Computed values

According to LDA, BiSbTe3 (Pmn21) (remark: doubtful: it includes the strain energy of another functional's geometry) has a formation enthalpy of -0.1 eV per atom.
According to PBEsol, ordered Sn0.5Si0.25Ge0.25 (Imm2) has a formation enthalpy of 0.1 eV per atom.
According to vdW-DF2, Al3B2As5 (R3m) (remark: doubtful: it includes the strain energy of another functional's geometry) has a formation enthalpy of -0.2 eV per atom.
At the r2SCAN level, Sr2Pd2Ag (Immm) shows a formation enthalpy of -0.6 eV per atom.
At the HSE06 level, Ca4SbTe2Cl (I4/mmm) shows a formation enthalpy of -1.7 eV per atom.
According to PET-OMat-S (machine-learned potential), MnCo2AgN (P4/mmm) has a formation enthalpy of 0.0 eV per atom.
According to MS0, Pd2Ge (I4/mmm) has a formation enthalpy of -0.6 eV per atom.
According to PBEsol+D3, K2SrSiO4 (I-42m) has a formation enthalpy of -2.5 eV per atom.